First-principles data

Within rev-vdW-DF2, SiH₂CH₃ on Co/Si-terminated CoSi(100) with 3.4 preadsorbed CH₂CHCH₂ per nm² (slab area 1.17 × 10⁻¹⁴ cm² per cell) (remark: the layer rearranges into a higher form than its reference, and a lower one may exist) is found to have an adsorbate net charge from Bader charge analysis of -0.06 e, an adsorption-induced work function change of 0.00 eV and a highest harmonic vibrational frequency of the adsorbate of 3039 cm-1. CH₃CH(CH₃)NC(CH₂)NCH(CH₂)CH₂* on NiSi(010) (Ni/Si termination, cell with b < a < c) was studied in rev-vdW-DF2, where its adsorbate net charge from Bader charge analysis equals -2.21 e, its adsorption-induced work function change at a coverage of one adsorbate per 1.73 nm² equals -0.65 eV and its highest harmonic vibrational frequency of the adsorbate equals 3150 cm-1.